Calculated properties

HSE03 run on BeS (space group P63/mmc) finished: calculated smallest direct gap = 4.258 eV
evGW0@r2SCAN run on Ca2In3GaTe8 (space group Pm) finished: calculated smallest direct gap = 2.060 eV
WC run on K2Li4LaAcAs4 (space group C2/m) finished: calculated smallest direct gap = 0.946 eV
HSE run on Cs3NaSe (space group Pm-3m) finished: calculated smallest direct gap = 0.895 eV